DFT results

a parallel bilayer of HfS2 on ZrS2 in AbC BcA stacking, sites lettered from the bottom, anions in capitals, strained to a common lattice
functional: HSE06-D3(BJ) on r2SCAN+rVV10 geometries
remark: not checked against measurements; sensitive to the layer spacing, which this method didn't relax
total energy relative to the AbC AbC-stacked bilayer: 32.19 meV per unit cell

parallel bilayer of SnSe2 on HfSe2 with its upper layer shifted 5/6 of the cell's long diagonal from AbC CaB stacking, sites lettered from the bottom, anions in capitals, strained to a common lattice, AbC AbC is at 1/3
functional: r2SCAN+rVV10
remark: not checked against measurements
total energy relative to the AbC AbC-stacked bilayer: 52.82 meV per unit cell
perpendicular distance between facing atomic planes of neighbouring layers: 3.532 angstrom
electrostatic potential difference (vacuum above minus vacuum below): 29.9 mV